DFT results

Task: estimate the r²SCAN result for MgLaAgSi2 in F222.
Answer: density of states within about 0.4 eV of the Fermi level 0.359 states/eV per atom

Q: What does PET-OMAD-S (machine-learned potential) give for InPt2Si2 in C2/m?
A: The lowest optical phonon at the zone centre (negative if imaginary) is 47.23 cm⁻¹.

Task: estimate the r²SCAN result for Mg2TaN3 in C2/m.
Answer: density 7.232 g/cm³, mean distance to the nearest neighbour 2.127 Å, lattice constant a 5.350 Å, lattice constant b 9.251 Å, lattice constant c 5.351 Å and β of the conventional cell 109.6 °

Q: What does GGA-PBEsol give for Ga2Al2PSb3 in Pmm2?
A: The shear modulus (Hill average) is 33.21 GPa, the Young's modulus (Hill average) is 83.79 GPa, the Poisson's ratio (Hill average) is 0.261, the Vickers hardness (empirical estimate) is 5.015 GPa, the longitudinal speed of sound in a polycrystal is 4.716 km/s and the transverse speed of sound in a polycrystal is 2.680 km/s.

Task: estimate the r²SCAN result for Au3AsTe4 in I-42m (+0.75% biaxial strain in the (001) plane) (remark: without LO-TO splitting).
Answer: top optical phonon 169 cm⁻¹

Task: estimate the PET-MAD-S 1.6 (machine-learned potential) result for Ca2YGa3 in P4/mmm.
Answer: energy of formation -0.54 eV per atom

Task: estimate the SCAN result for YScZn2 in Fm-3m.
Answer: energy of formation -0.44 eV per atom

Task: estimate the GGA-PBEsol result for RhNiAg4 in Pmmm.
Answer: density of states within about 0.2 eV of the Fermi level 0.796 states/eV per atom, spin polarisation near the Fermi level -18.56 %, shear modulus (Hill average) 46.92 GPa, Young's modulus (Hill average) 127.7 GPa, largest spin moment on one atom 0.471 μB and Poisson's ratio (Hill average) 0.360